1. CaAgGaSb2 [P3m1], +1% (10-10) biaxial strain: PBE+SOC electronic DOS in a window of about ±0.2 eV centered on the Fermi energy 0.282 states/eV per atom
2. CsCl-type YRh: RPBE (remark: doubtful) electronic DOS in a window of about ±0.2 eV centered on the Fermi energy 0.559 states/eV per atom, Fermi velocity averaged over the Fermi surface 4.807 10⁵ m/s
3. Si4C3Ge [P-4m2]: PBE+D3(BJ) electronic DOS in a window of about ±0.2 eV centered on the Fermi energy 0.174 states/eV per atom
4. C54 TiSi2 [Fddd], at 4.5 GPa: PW91 electronic DOS in a window of about ±0.2 eV centered on the Fermi energy 0.366 states/eV per atom
5. MoReS2Se2 [P-6m2], +0.5% biaxial strain in the (0001) plane: LDA electronic DOS in a window of about ±0.2 eV centered on the Fermi energy 0.505 states/eV per atom
6. cubic Laves phase LaIr2: r2SCAN (remark: doubtful) electronic DOS in a window of about ±0.2 eV centered on the Fermi energy 0.516 states/eV per atom
7. Pt2PdNiSi4 [Pm]: LDA electronic DOS in a window of about ±0.2 eV centered on the Fermi energy 0.299 states/eV per atom
8. SnSi4C [P3m1], +1.6% biaxial strain in the (0001) plane: SCAN electronic DOS in a window of about ±0.2 eV centered on the Fermi energy 0.143 states/eV per atom
9. Ti2SiGe [C2/m], +2% equibiaxial strain in (001), other strain components zero: r2SCAN electronic DOS in a window of about ±0.2 eV centered on the Fermi energy 0.548 states/eV per atom, energy relative to the unstrained structure 11.14 meV/atom, mean in-plane stress (negative in compression) 5.812 GPa
10. AuAlS2 [C2/m]: PBE electronic DOS in a window of about ±0.2 eV centered on the Fermi energy 0.135 states/eV per atom
11. Nb2CN [R-3m]: PBE electronic DOS in a window of about ±0.2 eV centered on the Fermi energy 0.435 states/eV per atom
12. Ru2AsS [Pmm2], pressure: 15 GPa: PBEsol electronic DOS in a window of about ±0.2 eV centered on the Fermi energy 0.564 states/eV per atom, Fermi velocity averaged over the Fermi surface 3.660 10⁵ m/s
13. Ti3Hf2C2N3 [R3m], -1.2% (0001) biaxial strain: PBE electronic DOS in a window of about ±0.2 eV centered on the Fermi energy 0.275 states/eV per atom, energy relative to the unstrained structure 5.638 meV/atom, mean in-plane stress (negative in compression) -6.903 GPa
14. PbSi2CGe2 [Imm2]: SCAN electronic DOS in a window of about ±0.2 eV centered on the Fermi energy 0.020 states/eV per atom
15. TaNi3Cu3Ga [Pmmm]: PBE electronic DOS in a window of about ±0.2 eV centered on the Fermi energy 0.988 states/eV per atom
16. MnRu [Pm-3m]: LDA (remark: doubtful) electronic DOS in a window of about ±0.2 eV centered on the Fermi energy 0.685 states/eV per atom, Fermi velocity averaged over the Fermi surface 4.769 10⁵ m/s
17. Ca3Pb [Pm-3m]: r2SCAN (remark: doubtful: the average over energy may be far from the value at the Fermi level itself, and can even change the other way) electronic DOS in a window of about ±0.2 eV centered on the Fermi energy 0.392 states/eV per atom, Fermi velocity averaged over the Fermi surface 1.500 10⁵ m/s
18. LiAlNb2O6 [Pmm2], pressure: 6 GPa: LAK electronic DOS in a window of about ±0.2 eV centered on the Fermi energy 0.280 states/eV per atom
19. TiReS3Te [P3m1]: r2SCAN electronic DOS in a window of about ±0.2 eV centered on the Fermi energy 0.680 states/eV per atom
20. MgAg2 [Immm], ε_[001] = -1.5%, uniaxial: LDA electronic DOS in a window of about ±0.2 eV centered on the Fermi energy 0.289 states/eV per atom, Fermi velocity averaged over the Fermi surface 12.41 10⁵ m/s, energy relative to the unstrained structure 0.718 meV/atom, tension-positive uniaxial stress -1.326 GPa
21. FePtNi6 [Fm-3m], +2% equibiaxial strain in (111), other strain components zero: PBE electronic DOS in a window of about ±0.2 eV centered on the Fermi energy 1.232 states/eV per atom, spin polarisation in the vicinity of the Fermi level -71.24 %, highest spin magnetic moment among all atomic sites 3.119 μ_B, energy relative to the unstrained structure 13.32 meV/atom, mean in-plane stress (negative in compression) 8.579 GPa
22. NaCl-type SnSb: PBEsol electronic DOS in a window of about ±0.2 eV centered on the Fermi energy 0.446 states/eV per atom, Fermi velocity averaged over the Fermi surface 13.61 10⁵ m/s
23. CoAgC2 [Amm2]: LDA electronic DOS in a window of about ±0.2 eV centered on the Fermi energy 0.554 states/eV per atom, Fermi velocity averaged over the Fermi surface 2.742 10⁵ m/s
24. Fe6CoPt [P4/mmm]: PBE electronic DOS in a window of about ±0.2 eV centered on the Fermi energy 0.626 states/eV per atom, spin polarisation in the vicinity of the Fermi level -35.35 %, highest spin magnetic moment among all atomic sites 2.714 μ_B
25. PtNiSi2 [Pmc2_1], -1% (010) biaxial strain: LDA electronic DOS in a window of about ±0.2 eV centered on the Fermi energy 0.249 states/eV per atom, energy relative to the unstrained structure 2.689 meV/atom, mean in-plane stress (negative in compression) -3.160 GPa
26. AuIn3 [P6_3/mmc], fixed NiIn3 cell: LDA (remark: doubtful) electronic DOS in a window of about ±0.2 eV centered on the Fermi energy 0.394 states/eV per atom
27. LaRu2P2 [I4/mmm], +2.4% (110) biaxial strain: WC electronic DOS in a window of about ±0.2 eV centered on the Fermi energy 0.522 states/eV per atom, energy relative to the unstrained structure 16.18 meV/atom, mean in-plane stress (negative in compression) 5.912 GPa
28. WP [P-6m2]: SCAN electronic DOS in a window of about ±0.2 eV centered on the Fermi energy 0.345 states/eV per atom, Fermi velocity averaged over the Fermi surface 7.305 10⁵ m/s
29. rock-salt ZrSe [Fm-3m]: PBEsol electronic DOS in a window of about ±0.2 eV centered on the Fermi energy 0.775 states/eV per atom, Fermi velocity averaged over the Fermi surface 6.846 10⁵ m/s
30. Li5In4 [P-3m1]: r2SCAN electronic DOS in a window of about ±0.2 eV centered on the Fermi energy 0.156 states/eV per atom
31. Mo4FeNiB4 [C2/m]: WC electronic DOS in a window of about ±0.2 eV centered on the Fermi energy 0.459 states/eV per atom
32. Ni3Cu3Sn2 [R-3m]: PBEsol electronic DOS in a window of about ±0.2 eV centered on the Fermi energy 0.460 states/eV per atom